Crystal, Theory, Remark, Calculated Tauc optical gap [eV], Refractive index at 633 nm
amorphous Ti₀.₅Hf₀.₃₃Al₀.₁₇O₁.₉₂, r2SCAN with HSE06's shift, a learned potential made the glass, 4.12, 2.219